Crystal & Space group & Case & Method & Largest shift of a host atom [Å] \\
\hline
HfMoSe3Te & P3m1, no. 156 & O_i^×, 24-atom host supercell & rev-vdW-DF2 & 0.484 \\
BaTaSbO6 & P312, no. 149 & Sb_i^×, 27-atom host supercell & DFT-PBEsol & 2.026 \\